First-principles data

melilite-type Sr₂ZnGe₂OS₆ by r2SCAN → hydrostatic pressure coefficient of the energy gap 40.2 meV/GPa, computed V(dE_g/dV) -1.99 eV, computed slope of the minimum direct gap vs. ln(V/V0) -1.99 eV, modulus of hydrostatic compression 49.5 GPa
Na2TiSi4O11·2H2O (space group P4212) by r2SCAN → hydrostatic pressure coefficient of the energy gap 34.0 meV/GPa, computed V(dE_g/dV) -1.65 eV, computed slope of the minimum direct gap vs. ln(V/V0) -1.67 eV, modulus of hydrostatic compression 48.6 GPa